{"compound": "LiSr2NH2", "space_group": "Pnma", "method": "r²SCAN", "mean Bader charge on lithium atoms [e]": 0.86, "mean Bader charge on strontium atoms [e]": 1.42, "mean Bader charge on nitrogen atoms [e]": -2.07, "mean Bader charge on hydrogen atoms [e]": -0.81}